Simulation summary

B1 cesium bromide (001) surface, 3.6-Å-thick slab by HSE06 hybrid DFT → CBM depth below vacuum 1.17 eV